DFT results

Calculations on CuZnMo2O8 in P1 with r²SCAN+U yield a shear modulus of elasticity of 22 GPa and an E of 59 GPa.

Calculations on D03 TaW3 with r2SCAN meta-GGA yield a shear modulus of elasticity of 128 GPa and an E of 335 GPa.

Calculations on Mn2Sn3O8 in C2/m with r2SCAN meta-GGA yield a shear modulus of elasticity of 42 GPa and an E of 113 GPa.

Calculations on LaIrO5 in P-1 with r2SCAN meta-GGA yield a shear modulus of elasticity of 31 GPa and an E of 81 GPa.

Calculations on Ti2Ga in P63/mmc with r2SCAN meta-GGA yield a shear modulus of elasticity of 71 GPa and an E of 178 GPa.

Calculations on LaO6RuSrZn in Pc, #7 with r2SCAN meta-GGA yield a shear modulus of elasticity of 62 GPa and an E of 164 GPa.

Calculations on ZnMnS2 in P3m1 with r²SCAN+U yield a shear modulus of elasticity of 25 GPa and an E of 66 GPa.

Calculations on double perovskite Ba2O6SbSc with r2SCAN meta-GGA yield a shear modulus of elasticity of 101 GPa and an E of 248 GPa.